Calculated properties

crystal; symmetry; method; bulk modulus B [GPa]
Ni2Mo3Se4; P-1; DFT-r2SCAN; 53